First-principles data

compound	system	functional	remark	length of the new Cl-Ga bond in the product [Å]
non-crystalline GaF$_3$	ligand transfer F* + SiHCl(CH3)2 → Cl* + SiHF(CH3)2, which hands Cl to a top Ga atom (originally bonded to 5 F), simulation cell with a 1.39 nm² cross-section parallel to the surface	r²SCAN+rVV10	one site of one small amorphous model	2.08